{"formula": "Al4Ni3Ag3La2", "sg": "#38", "xc": "PBE", "volume [Å³/atom]": 18.4}
{"formula": "ordered Si0.5Ge2.5N4", "sg": "#6", "xc": "PBE", "lattice constant a [Å]": 8.068, "lattice constant b [Å]": 3.091, "lattice constant c [Å]": 8.082, "density [g/cm³]": 4.784, "mean distance to the nearest neighbour [Å]": 1.827, "β of the conventional cell [°]": 119.9}
{"formula": "LiZr3Se6", "sg": "P-3m1", "xc": "PBE+D3(BJ)", "density of states within about 0.2 eV of the Fermi level [states/eV per atom]": 0.288}
{"formula": "GeBiSb3Te7", "sg": "#156", "xc": "rev-vdW-DF2", "lattice constant a [Å]": 4.327, "lattice constant c [Å]": 23.67, "density [g/cm³]": 6.662, "mean distance to the nearest neighbour [Å]": 3.043, "shortest distance from Sb to its first shell of neighbours [Å]": 3.027, "longest distance from Sb to its first shell of neighbours [Å]": 3.199}
{"formula": "PbSi3C2Ge2", "sg": "#156", "case": "under 12 GPa pressure", "xc": "PBE", "density of states within about 0.2 eV of the Fermi level [states/eV per atom]": 0.179}
{"formula": "AlInZn3O6", "sg": "#160", "case": "+0.75% axial strain in the [11-20] direction", "xc": "PBE", "mean electron mass [m_e]": 0.23}
{"formula": "NbW3S7Se", "sg": "Pm", "case": "+2% biaxial strain in the (001) plane, other dimensions held", "xc": "GFN1-xTB (tight binding)", "remark": "doubtful: the average over energy may be far from the value at the Fermi level itself, and can even change the other way", "density of states within about 0.4 eV of the Fermi level [states/eV per atom]": 0.335}
{"formula": "PtVS2Se2", "sg": "#6", "xc": "PET-OMat-S (machine-learned potential)", "remark": "doubtful: it includes the strain energy of another functional's geometry", "energy of formation [eV/atom]": -0.48}
{"formula": "AuLa2O4", "sg": "#139", "xc": "SevenNet-l3i5 (machine-learned potential)", "volume [Å³/atom]": 15.7}
{"formula": "GaIn3Te2Se2", "sg": "#156", "xc": "PBE+D3(BJ)", "remark": "doubtful", "elastic constant C44 [GPa]": 8.39, "Poisson's ratio (Hill average)": 0.277}
{"formula": "Sr6CN2Se", "sg": "P4/mmm", "xc": "SevenNet-0 (machine-learned potential)", "bulk modulus [GPa]": 43}
{"formula": "HfGeSiN4", "sg": "#6", "xc": "MACE-MPA-0 (machine-learned potential)", "remark": "without LO-TO splitting", "top optical phonon [cm-1]": 844}